Fe₂Ag₃Ge in P6₃/mmc was studied in DFT (r2SCAN), where its magnetization M equals 1.05 μB per atom. K₃Rb₃H₄Cl₂ in C2 was studied in vdW-DF2 (remark: doubtful), where its harmonic mean of the directional hole effective masses equals 2.705 m₀.